Computed values

According to scalar-relativistic r2SCAN, an isolated pair of neutral Mg and Cr atoms (lowest electronic state found, head-on collision, by centre-of-mass energy) (remark: not checked against measurements) has a r$_{min}$(E = 1000 eV) of 0.4224 Å and a r$_{min}$(E = 3000 eV) of 0.2727 Å. According to optB88-vdW//r2SCAN+rVV10, the reaction O-H* + MoO2Cl2 → O-MoO2Cl* + HCl at a full inhibitor layer of hexafluoroacetylacetone (enol) (bound by Hhfac + OH* → C5HO2F6* + H2O; 2.7 per nm²), less one molecule per cell, on non-crystalline Al$_2$O$_3$ with 7.2 surface OH groups per square nanometer (1.11 nm² periodic slab model) (remark: not checked against measurements; one patch of a glass that a learned potential made; the slab has a lower form) has an E$_{TS}$ relative to the separated reactants of -0.05 eV, an E$_a$ from the adsorbed state of 0.72 eV, an adsorbed-product state energy with respect to the isolated reactants of -0.29 eV and an E(separated products) − E(separated reactants) of -0.16 eV. According to DD-RSH-CAM, As on Hf's site in HfSiO4 (space group I41/amd) (remark: a charge may not be stable; this method missed its lab check on levels) has a ZPL energy for electron capture by the 0 charge state of 5.78 eV, a d$_{FC}$ (electron capture, initial charge state 0) of 1.31 eV, an avg. phonon energy (e⁻ capture at q = 0) of 96 meV, a classical CC-diagram barrier to nonradiative electron trapping by a defect of charge 0 of 3.82 eV, a luminescence peak if a centre of charge 0 captures an electron radiatively of 4.47 eV and an emission bandwidth at 300 K for electron capture by a center of charge 0 of 0.85 eV. According to r2SCAN+rVV10, the etch step (*O)3Si(CH3) + HF(g) + HF(g) → (*O)2SiF(CH3) + *OH + HF(g) (HF breaking the Si-O back bond, with a second HF as the proton's relay) on amorphous SiO2 with 4.1 Si-CH3 per nm² (at the Si that starts bonded to O at 1.61, O at 1.64, O at 1.66 and C at 1.84 Å, whose 1.66 Å bond breaks, 1.45 nm² cell) (remark: may include the release of crowding strain; one patch of a glass that a learned potential made; one site of one small amorphous model) has a d(Si–F) of the new bond in the product of 1.59 Å and a d(O–H) of the new bond in the product of 0.97 Å.